Crystal & Space group & Case & Method & Remark & E$_{surf}$ [J m⁻²] \\
\hline
MgGeO3 & C2/m & (100) surface, 12.4 Å film & MACE-MPA-0 (machine-learned potential) & - & 0.28 \\
CuPt-ordered In$_2$PAs (11-20) & - & 4.2 Å film & PBEsol & - & 0.50 \\
AlGaB$_2$N$_4$ (11-20) & P3m1 & 4.3 Å film & PBEsol & - & 1.38 \\
NbAs (niobium monoarsenide) & I4$_1$md & (100) facet, 6.9 Å film & PBEsol & - & 2.49 \\
GaAl$_2$P$_3$ (gallium aluminum phosphide) & Imm2 & (010) facet, 5.8 Å film & PET-OMat-S (machine-learned potential) & - & 0.96 \\
Ga$_2$AlAs$_3$ (gallium aluminum arsenide) & Imm2 & (100) facet, 6.1 Å film & PBE & - & 0.66 \\
ZrTiC$_2$ (zirconium titanium carbide) & Pmmn & (010) facet, 6.8 Å film & r2SCAN & doubtful: it includes the strain energy of another functional's geometry & 1.62 \\
Zr$_3$N$_2$ (zirconium nitride) & R-3c & (0001) facet, 7.9 Å film & PET-MAD-S 1.6 (machine-learned potential) & - & 2.58 \\
GeSe$_2$ (germanium(IV) selenide) & I-42d & (110) facet, 6.4 Å film & PBE & - & 0.38 \\
Nb$_2$S$_5$ (niobium sulfide) & Pmmn & (010) facet, 7.5 Å film & LDA & - & 0.61 \\
L12 FePd$_3$ (111) & - & 4.4 Å film & PBE & doubtful: it includes the strain energy of another functional's geometry & 1.53 \\
RbC$_8$ (rubidium graphite) & P6/mmm & (10-10) facet, 4.3 Å film & PET-OMat-S (machine-learned potential) & - & 1.99 \\